DFT results

formula & space group & functional & wavenumber of the lowest-lying q = 0 optical phonon computed with an ML potential (negative for an unstable mode) [cm⁻¹] & ML-potential frequency of the top Gamma-point phonon excluding the LO shift [cm⁻¹] & minimum phonon frequency over cell-doubling q-points with a machine-learned interatomic potential (negative values denote imaginary frequencies) [cm⁻¹] & most negative phonon frequency (MLIP, 0 if no imaginary modes) [cm⁻¹] & maximum phonon frequency (machine-learning potential) [cm⁻¹] & MLIP-predicted mean phonon wavenumber [cm⁻¹] \\
\hline
CoLa$_{2}$S$_{5}$Ti & Cmc2$_{1}$ & PET-OMat, harmonic, on a structure that the potential relaxed and DFT didn't & 48 & 349 & 32 & 0 & 356 & 195 \\